Formula, Symmetry, System, Theory, Result
ordered SrHf0.5Ti0.5O3, "I4/m, #87", "neutral missing hafnium atom (v_Hf), 40-atom cell, μi = μi(pure element)", PET-OMat-S (machine-learned potential), defect formation enthalpy ΔHf 15.60 eV
NbWSe3Te, P3m1, -, rVV10, a 3.477 Å; c-axis length 13.41 Å